DFT results

Task: estimate the DFT-PBE result for monoclinic Ni4BaSb6 in C2/c.
Answer: calculated gap between filled and empty bands at the mesh's k-points, which can be wider than the band gap (0 if under 0.1 eV) 0.00 eV